Computed values

Mo(110), with half a layer of O in threefold hollows (2×1), recoil ejection of Mo from the surface, kick along the outward normal to the Mo atom, which has 10 Mo-Mo and 1 Mo-O bonds to the surface and lies 1.20 Å below the highest atom, 1.12 nm² cell at 0 K, one trajectory after a recoil of 9.246 eV by r2SCAN molecular dynamics → magnetic moment within the Mo's atomic spheres (at 122.28 fs) 4.29 μB, magnetic moment within the Mo's atomic spheres (at 161.28 fs) 4.48 μB, magnetic moment within the Mo's atomic spheres (at 206.28 fs) 4.53 μB, magnetic moment within the Mo's atomic spheres (at 260.28 fs) 4.54 μB